Formula & Case & Functional & Remark & Result \\
\hline
H-terminated Si(110) (apart from the reaction site) & band of the antisymmetric Si-H stretch of SiH3 bonded to Si (one mode per cell) at the reacting site after the step Si2H6(g) → Si2H5* + H* (at two bonded surface atoms (bare Si and bare Ge)), simulation cell of 1.3 nm² & r2SCAN+rVV10 & not checked against measurements; the product may have lower forms & infrared intensity per cell for polarization perpendicular to the surface 2.2 km/mol \\
an extra Pt atom in amorphous Si3N4 & mean over cells' lowest sites & PBEsol on r2SCAN geometries & not checked against measurements; a learned potential made the glass; the guest binds to a flaw of the glass in some cells; charge or spin leaves the guest in some cells & (0/-1) level relative to the valence band maximum 2.15 eV \\
baddeleyite (zirconium dioxide) & Cd incorporated on the Zr sublattice, charge -1, spin 1/2, about C1 symmetry, nucleus: Cd with 7 O at 2.16 to 2.48 Å, part of the defect, 2.48 Å from the atom with the most spin & HSE06 hybrid DFT & this charge is never the stable one; the isotropic part lacks core polarization & ¹¹¹Cd principal hyperfine coupling of smallest magnitude 111 MHz; principal component of the ¹¹¹Cd A tensor intermediate in absolute value 138 MHz; largest-magnitude principal value of the ¹¹¹Cd hyperfine tensor 148 MHz \\
Ti_Ni in a-Ni60Nb40 & site-averaged & r2SCAN meta-GGA & a learned potential made the glass & Ti Bader charge 1.07 e; Bader volume of Ti 10.6 Å^3; magnetic moment per Ti atom 0 μB; separation of the titanium atom from its closest neighbor 2.40 angstrom \\